compound  case  method  remark  result
clean (0001)-oriented α-Al2O3 surface  N atom (bonded to H, and to O and Al of the surface; donating an H bond to O) of intact adsorbed NH, coverage = 0.73/nm2  HSE06 ΔSCF on r2SCAN+rVV10 geometries  not checked against measurements; less sure, as electrons probably drifted into a level that the hole pulls down  N 1s XPS peak shift in binding energy, referenced to N with 3 bonded H neighbours in NH3 vapour -1.66 eV
Al0.25Ga0.75N capped with Si3N4 on its polar surfaces  N atom (bonded to 2 Si at 1.72 to 1.76 Å and 1 Ga at 1.97 Å; 0.0 Å from the defect's centre; 1.3 Å into the amorphous Si3N4 from the interface at the metal face (0001) of Al0.25Ga0.75N) at an N dangling bond (backed by two Si and one Ga) (charge +1; 1.3 Å into the amorphous Si3N4 from the interface at the metal face (0001) of Al0.25Ga0.75N) in a stack  r2SCAN ΔSCF on HSE06 geometries  atoms' shifts narrowly missed their lab check; one small model of the interface; includes a wider rearrangement of the stack; includes this model's interface dipole  N 1s core-level shift (CLS) from the mean binding energy inside the Al0.25Ga0.75N in the absence of the defect 0.34 eV
NH-terminated TiN(111) (1 ML of NH on the sites of the next N layer)  N atom (bonded to N and 3 Ti of the surface) of adsorbed atomic N, coverage = 1.08/nm2  PBEsol ΔSCF on r2SCAN+rVV10 geometries  not checked against measurements; an idealized termination; a bond of the surface opens  E_B(N 1s) + Φ(adsorbate-free surface) − E_B(N 1s of N bonded to 3 H in gas-phase NH3) -5.32 eV
bare Mo(110) slab  N atom (bonded to 2 H and C, and to Mo of the surface) of intact adsorbed MeNH2, coverage = 0.89/nm2  r2SCAN ΔSCF on r2SCAN+rVV10 geometries  not checked against measurements  core-level N 1s binding-energy shift (relative to N bonded to 2 H and C in gaseous MeNH2, after adding the adsorbate-free surface's work function) -0.44 eV; initial-state part of the N 1s shift (relative to N bonded to 2 H and C in gaseous MeNH2, after adding the adsorbate-free surface's work function) 2.80 eV; final-state (screening) part of the N 1s shift (relative to N bonded to 2 H and C in gaseous MeNH2, after adding the adsorbate-free surface's work function) -3.24 eV